Calculated properties

According to r²SCAN on r²SCAN+rVV10 geometries, a surface Hf atom (bonded to 7 O, and to F of the adsorbate; 4.4 Å below the adsorbate-free surface's top heavy atom; one of 2 alike) beside reacted XeF2 (split into Xe (with no bond to the surface) and 2 × F (on Hf)) on non-crystalline HfO2 carrying 6.7 OH per nm² of surface (coverage 0.84 × 10¹⁴ cm⁻²) (remark: one small patch, and a learned potential made the glass; other products may be lower) has a ground-state QTAIM charge of Hf of 2.62 e, a final-state Bader charge of Hf, including the core-hole charge of 2.77 e and a full span of initial-state Hf 4f7/2 XPS shifts within the set of like atoms (highest − lowest) of 0.17 eV.